Formula; Space group; Functional; Result
B₂C₃Cu₆O₃; #25; MACE-MPA-0 (machine-learned potential); energy of formation 0.1 eV/atom
ordered Mg₀.₅Zn₀.₅HfO₃; #146; r²SCAN; bulk modulus 166 GPa